First-principles data

With optB88-vdW, we obtain for a two-dimensional crystal of rhombohedral In2SeS [R3m, No. 160] (1 layer) (remark: doubtful) an electron affinity (EA) of 5.0 eV.

With PBEsol, we obtain for the (100) orthorhombic GaAlN2 surface [Pmn2_1, No. 31] (9.5 Å film) an electron affinity (EA) of 3.6 eV.

Calculations on the (11-20) high-pressure rhombohedral KO3Cl surface (11.4 Å film) with r2SCAN (remark: doubtful) yield an electron affinity (EA) of 0.9 eV.

Calculations on a two-dimensional crystal of rhombohedral BiSbSeTe2 [R3m, No. 160] (2 layers) with PBEsol+D3(BJ)+SOC (remark: doubtful) yield an electron affinity (EA) of 4.9 eV.

Calculations on the (001) B1 MgO surface (8.4 Å film) with PBE yield an electron affinity (EA) of 1.6 eV. In the lab, MgO (Fm-3m) shows an electron affinity of 1 eV.

Calculations on the (11-20) rhombohedral ZnZrO3 surface [R3c, No. 161] (10.6 Å film) with LDA yield an electron affinity (EA) of 3.7 eV.

Calculations on the (110) zincblende HfC surface [F-43m, No. 216] (3.5 Å film) with PBE yield an electron affinity (EA) of 3.1 eV.

With PBEsol, we obtain for the (11-20) rhombohedral Li3AgPCl surface [R3m, No. 160] (7.1 Å film) an electron affinity (EA) of 2.7 eV.

With PBE, we obtain for the (010) surface of CdMg3O4 [Cm] (8.4 Å film) an electron affinity (EA) of 3.6 eV.

With LDA, we obtain for the (101) surface of TlSe [I4/mcm] (7.8 Å film) (remark: doubtful: the cells may differ in a second way, such as a distortion that only some of them made, so their differences needn't come from the stated change) an electron affinity (EA) of 4.5 eV.

Calculations on a two-dimensional crystal of monoclinic Sb2SeTe2 [Pm, No. 6] (2 layers) with LDA (remark: doubtful) yield an electron affinity (EA) of 4.9 eV.

With PBE, we obtain for the (11-20) rhombohedral SnSiGe2 surface [R3m, No. 160] (4.1 Å film, hydrogen-capped) an electron affinity (EA) of 3.1 eV.

Calculations on the (010) monoclinic Ge2Sb2Se5 surface [Cm, No. 8] (11.2 Å film) with PBEsol yield an electron affinity (EA) of 4.0 eV.

Calculations on a two-dimensional crystal of monoclinic SnPt2S6 [C2/m, No. 12] (1 layer) with rev-vdW-DF2 yield an electron affinity (EA) of 4.9 eV.

With PBE, we obtain for the (0001) surface of ilmenite-type ZnSnO3 [R-3] (14.3 Å film) an electron affinity (EA) of 5.1 eV.

Calculations on a two-dimensional crystal of monoclinic As2Se3 [C2/m, No. 12] (1 layer) with PBE+D3(BJ) yield an electron affinity (EA) of 4.3 eV.